Calculated properties

r²SCAN run on V5Ga2C3 (R-3m) finished: formation energy from the elements = -0.60 eV/atom
r²SCAN run on AgMgGaTe3 (I-42d), (105) facet (remark: perhaps lowered by a distortion) finished: surface energy γ = 0.34 J/m²
r2SCAN+rVV10 run on Ca16Bi31AsO64 (Cm) finished: formation energy from the elements = -1.90 eV/atom
r²SCAN run on MnFe2Ga3 (P4/mmm), (103) facet finished: electron work function = 4.55 eV
r²SCAN run on fluorite-type nickel disilicide, (110) facet, no spin finished: electron work function = 4.61 eV [expt.: NiSi2 (Fm-3m): work function = 5.03 eV]
HSE run on Nb3Cr3N (Fd-3m) finished: computed VBM–CBM gap = 0.00 eV
r²SCAN run on Na3LiWO5 (P-1), (011) facet finished: surface energy γ = 0.62 J/m²
r²SCAN run on Pt5Ge2 (P4/mmm) finished: net magnetic moment μ = 0.00 μB/atom
r2SCAN+rVV10 run on Sc3S2 (P63mc) finished: modulus of rigidity = 49 GPa, Young's modulus (Y) = 125 GPa
r²SCAN run on half-Heusler TiPtSn (F-43m) finished: bulk elastic modulus = 151 GPa
r²SCAN run on MgZn4S5 (I-4) finished: bulk elastic modulus = 74 GPa
GGA-PBEsol run on LiTaTeO6 (R3), (01-15) surface finished: surface energy γ = 1.26 J/m²
r2SCAN, against HSE06's band edges run on scandium(III) sulfide (Fddd), Ge_Sc center finished: EC − ED = 1.19 eV, acceptor energy level EA measured from the top of the valence band = 0.92 eV, deepest defect transition level, from the nearer of the VBM and CBM = 0.92 eV
r2SCAN+rVV10 run on HfGeSe (P4/nmm), (001) facet finished: surface energy γ = 0.49 J/m²
r²SCAN run on Ca3InO (Pm-3m) finished: density = 3.63 g/cc, decomposition energy (negative if stable) = -2 meV/atom, cohesive energy Ec = 3.88 eV/atom, DOS at EF = 0.62 per eV per atom
r²SCAN run on Sc6Zr2O (P-3m1) finished: surface energy for the energetically favored orientation and termination = 1.38 J/m²